When the etch step (*O)SiF3 + HF(g) + HF(g) → *OH + HF(g) + SiF4(g) (HF breaking the last Si-O back bond, with a second HF as the proton's relay; once the site has reacted with 2 HF) on amorphous SiO₂ with 4.1 × 10¹⁴ F atoms/cm² (Si site, reactant r(Si-F) = 1.56, 1.57, 1.57 Å and r(Si-O) = 1.60 Å, rupture of the 1.60 Å bond, A_cell = 1.45 nm²) is calculated with r²SCAN+rVV10 (remark: this method missed its lab check on barriers; one patch of a glass that a learned potential made; one site of one small amorphous model; the surface is metastable, as it has a lower form), the activation barrier (from the adsorbed state) is 1.06 eV, the transition-state energy (relative to the separated reactants) is 0.03 eV and the reverse barrier (from the adsorbed products) is 0.76 eV.